Sr2MgP2 (No. 72) | r2SCAN+rVV10 | main component Vzz of the EFG tensor at Sr: -4.85 ×10²¹ V/m² | ηQ(Sr): 0.43 | magnitude of the Sr quadrupole coupling constant: 35.8 MHz | maximum strontium nuclear quadrupole resonance (NQR) frequency: 5.88 MHz | main component Vzz of the EFG tensor at Mg: 0.59 ×10²¹ V/m² | ηQ(Mg): 0.25
GaAl14Si (No. 38) | r²SCAN | main component Vzz of the EFG tensor at Ga: 2.31 ×10²¹ V/m² | ηQ(Ga): 0.04 | magnitude of the Ga quadrupole coupling constant: 9.56 MHz | maximum gallium nuclear quadrupole resonance (NQR) frequency: 4.78 MHz | main component Vzz of the EFG tensor at Si: 0.83 ×10²¹ V/m² | ηQ(Si): 0.12
TlCuPO4 (C2/c) | r2SCAN+U | main component Vzz of the EFG tensor at P: -3.12 ×10²¹ V/m² | ηQ(P): 0.92
KAgCO3 (No. 54) | r²SCAN | main component Vzz of the EFG tensor at C: 2.77 ×10²¹ V/m² | ηQ(C): 0.31